According to DFT (PBEsol), the (110) surface of KHfO3 in C2/c (7.7 Å film) has an electron affinity of 1.19 eV.
According to OFR2, Ti3Al7 in P-1 has a density of states within about 0.4 eV of the Fermi level of 0.462 states/eV per atom.
According to r2SCAN meta-GGA, Pb substituting for La (site 2 of 2) in La2W2O9 in P-1 (1 in 4) has a substitution energy of 8.44 eV.
At the r2SCAN meta-GGA level, a neutral vacancy on the W sublattice (site 1 of 2) in hP16-WB3 (48-atom cell) shows a density of states within about 0.4 eV of the Fermi level of 0.249 states/eV per atom.
According to r2SCAN meta-GGA, Ag3VSSe3 in R3m has a calculated widest gap near the Fermi level of 0.744 eV and a calculated gap between filled and empty levels of 0.744 eV.
At the DFT (PBEsol) level, Sr4Cu3AgZn2 intermetallic in Cm, No. 8 shows a volume of 24.2 Å³ per atom.
At the HSE06 hybrid DFT level, a La-for-Nb substitution in WC-type NbN (1 in 18) shows a density of states within about 0.4 eV of the Fermi level of 0.178 states/eV per atom.
At the PET-OMAD-S (machine-learned potential) level, a Cd-for-Sb substitution in Hf4AlC2Sb in P-6m2, No. 187 (1 in 4) shows a substitution energy of 0.30 eV.
At the DFT (PBEsol) level, Pd2Bi2TeSe in P2_1, No. 4 shows a formation energy of -0.37 eV per atom.
At the OFR2 level, MgY2Ag intermetallic in P4/mmm, No. 123 shows a density of states within about 0.2 eV of the Fermi level of 1.011 states/eV per atom and a mean Fermi velocity of 2.990 10⁵ m/s.
According to r2SCAN meta-GGA, a neutral vacancy on the C sublattice in VW3CN3 in P3m1, No. 156 (32-atom cell, from the pure elements) has a formation energy of 2.09 eV.
According to HSE06+D3, a sheet of PbZnTe2 in R3m (1 layer) has a calculated smallest direct gap of 2.115 eV.
At the HSE06 hybrid DFT level, the (100) surface of Ca5LaN4 in C2/m (15.2 Å film) shows a work function of 3.09 eV.
At the DFT (PBEsol) level, a (10-10)-oriented surface of FeGa2Al6 intermetallic in P-62m, No. 189 (6.1 Å film) shows a surface energy of 1.02 J/m².
According to r²SCAN+SOC, a Hg-for-Cd substitution (3-fold site) in sodium cadmium arsenide (NaCd4As3) in R-3m, No. 166 (1 in 16) has a density of states within about 0.4 eV of the Fermi level of 0.048 states/eV per atom.
At the HSEsol+SOC level, the (100) Cu2HgSiS4 surface in I-42m, No. 121 (8.1 Å film) shows a work function of 6.34 eV.